[HSE06] cubic GaAs, Sn_Ga–V_Ga complex, overall spin moment 1 μB when the defect charge is -1, 0 μB when it is -2 (remark: from an extrapolated curve; such values missed their lab check): E_rel (q = -1, from the q = -2 geometry) = 0.14 eV, Huang–Rhys factor for lattice relaxation after the charge-state change -2 → -1, evaluated in charge state -1 = 12
[r2SCAN] amorphous In-Zn mixed oxide with a molar In-to-Zn ratio of 2:1, Zn atom (bonded to 4 O; 2.68 Å from the defect) at interstitial H (charge -1; as a hydroxyl; nearest metals Zn at 2.2 Å, In at 2.3 Å, In at 2.4 Å, In at 2.6 Å and Zn at 2.7 Å) (remark: such values missed their lab check; a learned potential made the glass; it may ionize in a larger cell; metals trap two of the electrons, and in HSE06 such forms are almost never as stable as charge +1; includes a lasting rearrangement of the glass): ⁶⁷Zn quadrupolar coupling constant C_Q = -25.8 MHz, EFG asymmetry parameter η = 0.78
[PBEsol] (-111) facet of monoclinic HfO2 hydroxylated to 2.3 terminal and 2.3 bridging OH sites per nm², band of the Hf-O stretch of OH bonded to Hf and Zr (one mode per cell) at the reacting site after the step O-H* + ZrCl4 → O-ZrCl3* + HCl, in-plane cell area of 1.3 nm² (remark: the product may have lower forms): d_avg of the bonds involved in the stretching mode = 2.140 Å
[rev-vdW-DF2//r2SCAN+rVV10] aniline adsorbed on hydroxylated monoclinic ZrO2(001), with 7.5 bridging OH per nm², molecular adsorption, coverage 0.93 nm⁻² (remark: not checked against measurements): adsorption energy (negative if bound) = -1.06 eV
[r2SCAN+rVV10] layered hexagonal (held flat) GaN with Ca on 16.7% of the cation sites and Hf on 16.7% of the cation sites, clamped to the wurtzite phase's (0001) plane at +2% biaxial strain, one quasi-random Ga32Ca8Hf8N48 cell: effective coordination number (ECN) of Ga = 3.4, d_mean(Ga), bond length = 1.929 Å, effective coordination number (ECN) of Ca = 4.5, d_mean(Ca), bond length = 2.262 Å, effective coordination number (ECN) of Hf = 4.3, d_mean(Hf), bond length = 2.072 Å
[RPBE on r2SCAN geometries] Sb2Te3, recoiling Te atom, tetradymite structure, bonded to 3 Sb, 140-atom cell at 0 K, at r2SCAN+rVV10's lattice, kicked about 3° off the line of one of its bonds, towards that neighbour, 3° from pointing at a bonded neighbour, 53° from the c axis, on a line that passes 0.2 Å from the Sb atom 3.0 Å ahead, one trajectory after a recoil of 35.7 eV (remark: not checked against measurements): excess potential energy ΔE_pot over the pristine lattice at the trajectory's highest-energy snapshot = 18.86 eV
[r2SCAN+rVV10] ZrCl4 adsorbed on the clean m-WO3(001) surface, molecular adsorption, coverage 0.92 nm⁻²: shortest bond length between an Cl atom of the adsorbate and an W atom of the surface = 2.77 Å, shortest bond length between an Zr atom of the adsorbate and an O atom of the surface = 2.32 Å, largest change in Zr-Cl bond length on adsorption = 0.158 Å
[G0W0@ωB97X-D3(BJ)//ωB97X-D3(BJ)] gaseous Ru(C6H6)(C4H6), name: (benzene)(butadiene)ruthenium (remark: not checked against measurements): ionisation energy of occupied level 19, counted from the highest, degenerate levels grouped = 17.9 eV, ionisation energy of occupied level 20, counted from the highest, degenerate levels grouped = 19.8 eV, ionisation energy of occupied level 21, counted from the highest, degenerate levels grouped = 20.0 eV, ionisation energy of occupied level 22, counted from the highest, degenerate levels grouped = 22.0 eV, ionisation energy of occupied level 23, counted from the highest, degenerate levels grouped = 24.1 eV, ionisation energy of occupied level 24, counted from the highest, degenerate levels grouped = 24.8 eV
[HSE06 on r2SCAN geometries] amorphous InGaZnO4 of low density (5.24 g/cm³), O atom (bonded to 1 In, 1 Ga and 1 Zn; 3.93 Å from the defect) at interstitial H (charge +1; as a hydroxyl; nearest metals Ga at 2.4 Å, Ga at 2.6 Å, In at 2.8 Å, In at 3.1 Å and Zn at 3.3 Å) (remark: such values missed their lab check; a learned potential made the glass; includes a lasting rearrangement of the glass): nuclear quadrupole coupling constant C_Q of ¹⁷O = 6.08 MHz
[RPBE on rescaled r2SCAN geometries] Nb3Al [Pm-3n], free-standing 0.63 nm diameter [111] nanowire, 16 atoms per repeat, as Al4Nb12 (remark: partly reconstructed from the ideal cut; functionals differ widely on its moments; its moments gain little, and may vanish with more k-points): smeared DOS at EF (Fermi level inside the gap) = 0.283 states/(eV atom)
[PBEsol ΔSCF on r2SCAN+rVV10 geometries] α-quartz SiO2(0001) with 9.7 geminal silanols per nm², F atom (bonded to Ti; accepting an H bond from O; one of 4 alike) of intact adsorbed TiF4, coverage 0.70 per nm² (remark: not checked against measurements): F 1s binding energy shift relative to F bonded to Ti in gas-phase TiF4 = -2.59 eV
[transition-state theory on HSE06-D3(BJ)//r2SCAN+rVV10] monolayer MoS2, with one top S in 16 missing, reaction TiCl4 → TiCl3* + Cl* (dissociative adsorption), A = 1.40 nm² per surface cell (remark: r2SCAN+rVV10 missed its lab check on barriers; a spin crossing wasn't calculated; the saddle may be that of another motion): base-10 logarithm of the per-site rate (s⁻¹, per free site) of barrier crossing from the gas at 1 Torr and 100 °C = 3.1, base-10 logarithm of the per-site rate (s⁻¹, per free site) of barrier crossing from the gas at 1 Torr and 200 °C = 2.6, base-10 logarithm of the per-site rate (s⁻¹, per free site) of barrier crossing from the gas at 1 Torr and 300 °C = 2.3, base-10 logarithm of the per-site rate (s⁻¹, per free site) of barrier crossing from the gas at 1 Torr and 400 °C = 2.1, common logarithm of the rate constant in s⁻¹ for the adsorbed reactant to cross the barrier at 100 °C = 4.2, common logarithm of the rate constant in s⁻¹ for the adsorbed reactant to cross the barrier at 200 °C = 5.7
[HISS] N replacing Si near the interface of HfO2 on Si(001), 8.2 Å from the bottom HfO2/Si(001) interface (interface 2), on the Si side (remark: one site in one model; shallow levels aren't counted): equilibrium charge state at EF = E_VBM of Si = 1 e, stable defect charge at the n-type limit of the Si gap (EF = E_CBM) = -1 e
[r2SCAN+rVV10 on rescaled rev-vdW-DF2 geometries] interstitial O in the subsurface of Al-terminated NiAl(100), O: 1.5 at./nm², strongest-binding site ≤ 2.15 Å deep (remark: the same calculation in rev-vdW-DF2 missed its lab check on pure metals; the clean slab may be magnetic): ΔE_abs of O vs. gas-phase H2O − H2 (negative = exothermic) = 1.01 eV
[DD-PBE0 on HSE06 geometries] α-Al2O3 [R-3c, no. 167], Hf_Al–Mg_Al complex, charge -1, spin 1/2, about C3 symmetry, nucleus: O with 3 Al at 1.83 to 1.96 Å and 1 Hf at 2.05 Å, 2.05 Å from the atom with the most spin, mean of 3 alike: isotropic hyperfine interaction with the oxygen-17 nucleus = 1.48 MHz, axial component of the ¹⁷O hyperfine tensor, (A∥ − A_iso)/2 = -3.31 MHz, ¹⁷O quadrupolar coupling constant CQ = 2.64 MHz, spin density integrated over the atom's Voronoi cell = 0.046 electrons
[r2SCAN + T-matrix and Boltzmann transport] C [Fd-3m], interstitial Na, charge -1, no free-carrier scattering, 1e20 defects/cm³ (remark: this method missed its lab check on dopants that give free carriers): lattice thermal conductivity at 300 K with defect scattering from force-constant changes only (defect mass neglected) = 533 W/m·K
[harmonic transition-state theory on optB88-vdW//rev-vdW-DF2] Ta(CH3)3Cl2* → Ta(CH3)3Cl* + Cl* on Ta-precovered, Al-terminated Al3Ta(110) (17.9 Ta/nm²), in-plane cell area 1.4 nm² (remark: the same calculation in rev-vdW-DF2 missed its lab check on clean surfaces' barriers; may be too fast, as any rise to the separated fragments isn't counted): log10 of the reactive uptake coefficient per gas-surface collision at T = 300 °C = 0.0
[PBEsol] cubic TiN [Fm-3m, no. 225], triangular-microfaceted close-packed step (B step) between N-terminated (111) terraces, no reconstruction, monolayer-high (remark: not checked against measurements; may include a rearrangement that the flat terrace's cell can't make; the unreconstructed terrace may be unstable against steps; fitted to a few narrow terraces): step interaction parameter A (E_int/L = A/w² for step length L and terrace width w) = 4010 meV Å
[optB88-vdW//rev-vdW-DF2] MoHCp adsorbed on Si-terminated Mo5Si3(110) (remark: the same calculation in rev-vdW-DF2 missed its lab check): formation energy w.r.t. Mo(s) + CH4(g) + H2(g) = 3.79 eV
[HSE06] near-interface V_In at the cation-terminated In0.5Ga0.5As(001)/Al2O3 interface, 6.4 Å into the In0.5Ga0.5As from interface 2, the lower cation-terminated (001) face of In0.5Ga0.5As against Al2O3, at a site bonded to 4 As (remark: one site in one model; a metastable level; this method missed its lab check): -1/-2 CTL relative to the In0.5Ga0.5As VBM = 0.36 eV, energy from the -1/-2 defect transition level up to the In0.5Ga0.5As CBM = 0.16 eV, E(-1/-2) − EV, with EV of amorphous Al2O3 = 2.25 eV, trap level (-1/-2) below EC of a-Al2O3 = 3.19 eV
[r2SCAN] amorphous mixed oxide of indium, gallium and zinc in the atomic proportions 2:1:2, O atom (bonded to 2 In, 1 Ga and 1 Zn; 2.69 Å from the defect) at an O vacancy (charge +2; the missing O was bonded to 2 In, 1 Ga and 1 Zn; nearest metals Zn at 2.0 Å, Ga at 2.5 Å, In at 2.6 Å, In at 2.7 Å and Ga at 2.8 Å) (remark: not checked against measurements; a learned potential made the glass; without the cell's charged background, about 0.2 eV higher per unit of positive charge; with the core hole its sign may differ): O 1s binding energy shift without final-state effects, relative to the O average in the defect-free film = 0.58 eV, initial-state oxygen 1s core-electron binding energy minus that of the same atom without the defect = 0.45 eV
[LDA] polar orthorhombic (Pca21) ZrO2 with Er on 6.25% of the cation sites and compensating vacancies on 1.56% of the O sites, (001) film at +2% biaxial strain, one quasi-random Zr30Er2O63 cell, lowest unconstrained path found for polarization reversal in 32 formula units (remark: not checked against measurements; the path passes a structure below both polar states; its saddle is one of uniform reversal): polarization switching barrier = 15.3 meV per formula unit
[optB88-vdW//rev-vdW-DF2] RhF6 adsorbed on Si-terminated MnP-structured RhSi(011) (b < a < c) precovered with 7.6 Cl nm⁻², in-plane cell area 1.58 nm² (remark: the same calculation in rev-vdW-DF2 missed its lab check on clean surfaces; the layer rearranges into a higher form than its reference, and a lower one may exist; an adsorbed state may be short-lived; it may split as it lands): adsorption energy E_ads (negative = bound) = -4.66 eV, change in E_ads with respect to the pristine surface (positive = less strongly bound) = 1.93 eV
[LAK on r2SCAN geometries] amorphous Ga-Zn mixed oxide with a molar Ga-to-Zn ratio of 1:2, Zn atom (bonded to 4 O; 3.43 Å from the defect) at interstitial H (charge -1; as H on metal; nearest metals Zn at 1.6 Å, Zn at 1.7 Å, Zn at 2.0 Å, Zn at 2.7 Å and Zn at 3.4 Å) (remark: such values missed their lab check; a learned potential made the glass; usually not the lowest form at this charge): ⁶⁷Zn quadrupolar coupling constant C_Q = 21.0 MHz